Calculated properties

chlorine-covered germanium (110) surface, reaction SiH3(g) + Cl* → SiH3Cl(g) (abstraction by a radical) at a surface Ge atom, 1.36 nm² surface cell | r2SCAN+rVV10 (remark: includes the strain of a crowded layer) | ΔE_ZPE of the overall reaction, from separated reactants to separated products 0.09 eV
a-Si3N4 with 4.3 NH2/nm² and 4.3 NH/nm², etch step (*N)3Si(OH) + H2O(g) + H2O(g) → (*N)2Si(OH)2 + *NH + H2O(g) (H2O breaking the Si-N back bond, with a second H2O as the proton's relay), cleavage of the 1.75 Å bond of the Si initially coordinated by O at 1.65 Å and N at 1.74, 1.75 and 1.77 Å, cell area 1.16 nm² | r2SCAN+rVV10 (remark: its edge-sharing tetrahedra may be unusually reactive; one patch of a glass that a learned potential made; one site of one small amorphous model; the surface is metastable, as it has a lower form) | ZPE contribution to the overall reaction energy (reactants and products both separated) 0.12 eV
SrO-terminated tetragonal SrTiO3(001), hydroxylated with 3.3 μ2-OH (Sr–OH–Sr) and 3.3 lattice OH nm⁻², etch step *Ti + *OH + HF(g) → *Ti-F + H2O(g) (HF turning OH into H2O, with its F going to Ti), 1.21 nm² surface cell | r2SCAN+rVV10 (remark: the surface is metastable, as it has a lower form) | zero-point contribution to the reaction energy with reactants and products both at infinite separation 0.01 eV
H/Si(110) at a coverage of one H on every top-layer Si atom, etch step (*Si)Si(OH)3 + H2O(g) + NH3(g) → *SiH + NH3(g) + Si(OH)4(g) (H2O breaking the last Si-Si back bond, with NH3 as the proton's relay; once the site has reacted with 2 H2O), 1.25 nm² surface cell | r2SCAN+rVV10 (remark: may include the relief of strain in an etched pit) | ZPE contribution to the overall reaction energy (reactants and products both separated) -0.01 eV